{"formula": "monoclinic barium strontium titanium oxide (Ba2SrTi3O9)", "sg": "Cm", "case": "-1% (001) biaxial strain", "xc": "r²SCAN", "maximum first-shell bond length around strontium [Å]": 2.867}
{"formula": "SrAg2Hg", "sg": "Cmcm", "xc": "GGA-PBE", "maximum first-shell bond length around strontium [Å]": 4.179}